Computed values

## Zr3PtRhPdAlIn2 (#6)
MS-B86bl results
D(E) averaged from about 0.4 eV below to about 0.4 eV above E_F: 0.381 states/eV per atom

## Ti2Al (#62), (0 0 1)-oriented surface, 12.6 Å slab
HSE06 results
calculated bandgap energy: 0.0 eV

## Y4TeSe2 (#166), point defect V_Y[0] (6-fold site), 28-atom supercell
HSE06 results
D(E) averaged from about 0.4 eV below to about 0.4 eV above E_F: 0.490 states/eV per atom

## double perovskite Ca2OsInO6, point defect V_Ca[0], 40-atom supercell
r2SCAN results
remark: not the ground state
total magnetic moment per cell: 10 μ_B
largest atomic spin magnetic moment: 1.386 μ_B

## Ta6Ru5Rh, (100)-oriented slab, approximately 12 Å in thickness, {110}-oriented in the parent tetragonal frame, iron in place of the outermost ruthenium
HSE06 results
calculated bandgap energy: 0.0 eV

## Ca2MgS3 (#71)
LDA results
relative permittivity ε_r (electronic contribution, averaged over directions): 5.386
n_∞ (orientational average): 2.321

## Cs3Au2I (#123)
PBEsol results
elastic stiffness coefficient c13: 9.14 GPa
elastic stiffness coefficient c33: 21.58 GPa
elastic stiffness coefficient c44: 8.83 GPa
polycrystalline Poisson's ratio ν (Hill average): 0.252

## Mn3PtS8 (R-3m), sheet, 1 layer
rVV10 results
energy of cleavage: 0.4 J m⁻²

## Sc4CNSe2 (P2/m), neutral N-on-C antisite, 32-atom cell, from the pure elements
PET-OMAD-S (machine-learned potential) results
energy of formation: -2.3 eV

## InPS2Se2 (C2), (100) surface, 5.9 Å film
HSE12s results
calculated minimum direct band gap: 2.048 eV

## Cu2CdSnS2Se2 (C2)
r2SCAN results
cell parameter a: 12.51 angstrom
b lattice parameter: 5.709 angstrom
lattice parameter c: 5.724 angstrom

## CeCo4B4-type YRh4B4, point defect S_B, site fraction 1/16
SevenNet-0 (machine-learned potential) results
energy of substitution: 0.6 eV